Within DFT (r2SCAN), LiPtRhO4 [P2_1/m] is found to have an E_form of -1.1 eV per atom. ordered Ba0.5Ca0.5Pd2Si2 [Pmma] was studied in DFT (r2SCAN), where its average volume per atom equals 19 Å3/atom. Within DFT (r2SCAN), a (01-18)-oriented surface of Au7Hg [R-3m] is found to have a work function φ of 4.9 eV. Within r2SCAN+rVV10, CsW3Te3 [P6_3/m] is found to have an E_form of -0.4 eV per atom.